[r²SCAN+D3(BJ)] ordered W0.5Mo0.5S2 (Cm, no. 8), Bi_Mo (site 1 of 2), on 1 of 6 sublattice sites (remark: doubtful): net spin magnetic moment per cell = 0.319 μB, maximum site-projected spin moment = 0.109 μB
[rMS-RPBEl] 1T-SiTe2 (P-3m1), Mn substituting for Si, 1 in 9 (remark: doubtful: it includes the strain energy of another functional's geometry): substitutional energy = -1.28 eV
[SCAN+rVV10] Al5GaP5As (Pm, no. 6), Sn_P (site 3 of 5), on 1 of 10 sublattice sites: calculated widest gap in the density of states around EF = 0.346 eV, calculated HOMO-LUMO gap = 0.000 eV
[DFT (PBEsol)] Ti3B4 (C2/m, no. 12), Cd_Ti (7-fold site), on 1 of 15 sublattice sites: substitutional energy = 3.70 eV
[HSE06 hybrid DFT] Fe5Pt6Ni (Cmmm), neutral Fe vacancy (site 2 of 3), 36-atom cell, from the pure elements (remark: doubtful: it includes the strain energy of another functional's geometry): E_form = 1.49 eV
[r2SCAN meta-GGA] SnGe11Si2 (Cm, no. 8): cell length a = 6.984 Å, b lattice parameter = 4.032 Å, lattice parameter c = 23.19 Å
[r2SCAN meta-GGA] CaSrGe (P4/nmm, no. 129), (100) facet, 22.0 Å thick layer: surface energy γ = 0.68 J/m^2
[HSE06 hybrid DFT] ordered Sn1.5Si1.5N4 (C2, no. 5), Ga_Si (site 2 of 2), on 1 of 6 sublattice sites: calculated widest gap in the density of states around EF = 2.048 eV, calculated HOMO-LUMO gap = 0.000 eV, net spin magnetic moment per cell = 1 μB, maximum site-projected spin moment = 0.150 μB
[LDA+U] GaCrInF6 (C2, no. 5), F_i⁰, cell size N_atoms = 27: net spin magnetic moment per cell = 11 μB, maximum site-projected spin moment = 3.767 μB
[PBEsol+DMFT] VBa2S4 (I4/mmm, no. 139): largest long-lived d-shell local moment in the paramagnetic state = 0.821 μB, max. instantaneous d moment = 1.905 μB, effective mass enhancement = 1.728
[DFT (PBEsol)] SnPb4S4Se (C2/m, no. 12), V_Pb⁰ (next to 6 S), pure-element reservoirs, 30-atom supercell: E_form = 1.77 eV
[HSE06+D3] SnZrS4 (Cm, no. 8), 2D sheet, 4 layers thick: ionization potential (IP) = 7.23 eV
[WC] MoNb (P4/nmm, no. 129), (100) facet, 6.8 Å thick layer: calculated band gap = 0.00 eV
[mBEEF] Au2TlKTe2 (P-3m1, no. 164), V_Tl⁰, pure-element reservoirs, 24-atom supercell (remark: doubtful: it includes the strain energy of another functional's geometry): E_form = 0.55 eV
[r2SCAN meta-GGA] Ni7Zr2 (C2/m, no. 12), (001) facet, 6.0 Å thick layer: average nearest-neighbor distance ⟨dNN⟩ = 2.455 Å, slab thickness d between the centres of the outermost atoms = 4.013 Å, smallest interatomic separation = 2.325 Å
[DFT-LDA] Sn2Te2Se (R-3m), sheet, 1 layer: E_vac − EF = 4.97 eV
[r2SCAN meta-GGA] TiCu3LiTe4 (P-43m, no. 215), V_Cu⁰, cell size N_atoms = 36: avg. 1NN radial relaxation around the defect (+ outward, − inward) = 0.010 Å, max. displacement of host atoms = 0.079 Å
[r2SCAN meta-GGA] Ta2W9Mo (I4/mmm): density of states N(E) averaged over approximately EF ± 0.4 eV = 0.374 states/eV per atom
[r2SCAN meta-GGA] 6H-BaFeO3 (P63/mmc), Ir substituting for Fe (site 1 of 2), 1 in 6 (remark: doubtful): average nearest-neighbor distance at the 6-coordinate dopant site = 1.963 Å
[r2SCAN meta-GGA] CrMoAsP3 (Cm, no. 8): density of states N(E) averaged over approximately EF ± 0.4 eV = 0.353 states/eV per atom, MoCrAs4–MoCrP4 mixing energy (Cm endmembers as reference) = 33.27 meV/atom
[r2SCAN meta-GGA] AlPtMnTi (F-43m, no. 216), (110) facet, 4.2 Å thick layer (remark: doubtful): surface energy γ = 1.64 J/m^2
[BEEF-vdW] ZrSc4N4 (I4/m, no. 87) (remark: doubtful: it includes the strain energy of another functional's geometry): ΔHf = -1.66 eV per atom
[PBEsol+D3(BJ)] InGaAlP3 (Pm), neutral In vacancy (site 1 of 2), 24-atom cell, from the pure elements (remark: doubtful: it includes the strain energy of another functional's geometry): E_form = 4.25 eV
[HSE06 hybrid DFT] Sc8PdCu2 (C2/m), (110) surface, 8.9 Å film: calculated band gap = 0.00 eV
[DFT (PBEsol)] SnHfO4 (Pmn21, no. 31), N_O (next to 2 Hf and 1 Sn), 12.5% N-doped: net spin magnetic moment per cell = 1 μB, maximum site-projected spin moment = 0.542 μB
[N12] ordered W0.5Mo0.5 (P4/nmm, no. 129), H_i⁰, W-rich environment, 32 atoms per supercell (remark: doubtful: it includes the strain energy of another functional's geometry): E_form = 0.64 eV
[DFT (PBEsol)] HfNbIn (I4mm), neutral Nb-on-In antisite, 27-atom cell: density of states N(E) averaged over approximately EF ± 0.4 eV = 0.920 states/eV per atom
[HSE06 hybrid DFT] L12 AgCu3 (Pm-3m), (111) surface, 6.4 Å film: calculated band gap = 0.00 eV
[AM05] Sr2GeO4 (P21/c, no. 14) (remark: doubtful: it includes the strain energy of another functional's geometry): ΔHf = -2.50 eV per atom
[r²SCAN+SOC] TaHfSi2C4 (P3m1, no. 156), (11-20) facet, 4.9 Å thick layer: E_vac − EF = 3.84 eV
[DFT (PBEsol)] SnRh2Mg4Ge (P-6m2, no. 187), (11-20) facet, 6.6 Å thick layer: surface energy γ = 1.16 J/m^2
[GW (G0W0@r²SCAN)] MgSr3Ba4Si4 (Pm, no. 6): calculated band gap = 0.49 eV